Calculated properties

Lu₂TaNbO₈ in #3, (010)-plane biaxial strain: +2.4%
functional: DFT-PBE
remark: doubtful
hole conductivity effective mass (directional harmonic mean): 1.657 mₑ
energy difference ΔE with respect to the unstrained lattice: 12.40 meV per atom

KScZr₂O₆ in #123
functional: DFT-PBE
remark: doubtful
hole conductivity effective mass (directional harmonic mean): 1.268 mₑ

MgZn₂O₃ in #8, (001)-plane biaxial strain: -2%
functional: DFT-PBE
hole conductivity effective mass (directional harmonic mean): 0.714 mₑ
energy difference ΔE with respect to the unstrained lattice: 6.757 meV per atom
mean in-plane stress σ∥ (positive = tensile): -4.337 GPa

Ni2Cl3Br in C2/m
functional: DFT (r2SCAN)
hole conductivity effective mass (directional harmonic mean): 1.014 mₑ
maximum local spin moment: 1.568 Bohr magnetons

WMoO₆ in #25
functional: DFT-PBEsol
remark: doubtful: the gap is so narrow that the bands may be inverted
hole conductivity effective mass (directional harmonic mean): 1.666 mₑ

SnGe₂O₆ in #21
functional: DFT (LDA)
remark: doubtful
hole conductivity effective mass (directional harmonic mean): 2.803 mₑ

Cd₆Te₅Se in #157, (0001)-plane biaxial strain: +1.6%
functional: DFT-PBE
hole conductivity effective mass (directional harmonic mean): 0.139 mₑ
energy difference ΔE with respect to the unstrained lattice: 3.212 meV per atom
mean in-plane stress σ∥ (positive = tensile): 1.019 GPa

Li₅SbO₅ in #12, -3% [001] uniaxial strain
functional: DFT-PBEsol
remark: doubtful
hole conductivity effective mass (directional harmonic mean): 1.257 mₑ